Calculated properties

Within rev-vdW-DF2, the reaction Mo((CH3)3CN)2(CH3NCH2)(N(CH3)2)* → Mo((CH3)3CN)2(N(CH3)2)* + CH3NCH2* on Mo(111) (remark: this method puts whole depositions too far uphill) is found to have a Δ_rE for separately adsorbed species of -1.24 eV.
Within r2SCAN+rVV10//rev-vdW-DF2, formation of cyclo[CCH(O)CH2CHCHCH]* and H* from cyclo[CCH(O)CH2CH2CHCH]* on the Ru(10-11) facet (remark: not checked against measurements) is found to have a Δ_rE for separately adsorbed species of -0.50 eV.